DFT results

[r²SCAN] orthorhombic Zr2TiV6Mn3 in No. 71: mean Zr–neighbor distance (14 nearest neighbors) = 2.844 Å